La in place of Hf paired with a vacancy of O at the 180° domain wall on (100) in polar orthorhombic (Pca21) Hf0.5Zr0.5O2, with the tetragonal pattern reversed and the polar layers in register, cations ordered in planes that alternate along c, charge +1, defect at (0, 0, 0) and (0.25, -0.25, 0.25) of the non-polar parent's cell, 3-fold O site, one defect per 51 Å² of wall by PBEsol on r2SCAN+rVV10 geometries (remark: not checked against measurements; the defect changes its form as the wall passes; the defect's form is only metastable; uncorrected for its images' field, which can attract the wall) -> magnitude of the defect energy difference between the two domains 0.009 eV
polar orthorhombic ZrO2 with both Sn substitution (6.25% of cation sites) and uncompensated O-site vacancies (3.12% of O sites), stress-free, Zr30Sn2O62 SQS supercell, one configuration by HSE06 (remark: not checked against measurements) -> computed E_g (counting any defect levels) 3.42 eV
adsorbate-free cubic-phase TaN(100) with structural distortion, F atom (bonded to C; one of 6 alike) of intact adsorbed hexafluoroacetylacetone (enol), surface coverage 0.65 nm⁻² by r2SCAN ΔSCF on r2SCAN+rVV10 geometries (remark: its lab check passed, but had no case like this; the thin slab distorts; the surface is metastable, as it has a lower form; the slab is probably too thin, so it may be 0.4 eV off) -> F 1s core-level binding energy relative to E_F (calibrated against one experimental peak) 688.43 eV
an isolated pair of neutral Cs and Pt atoms, lowest electronic state found, relative to the separate atoms by scalar-relativistic PBE0 (remark: not checked against measurements) -> interaction energy at a separation of 0.4 Å 8991.8 eV, interaction energy at a separation of 0.45 Å 6279.1 eV, interaction energy at a separation of 0.5 Å 4541.3 eV, interaction energy at a separation of 0.6 Å 2533.1 eV, interaction energy at a separation of 0.7 Å 1463.5 eV, interaction energy at a separation of 0.8 Å 880.2 eV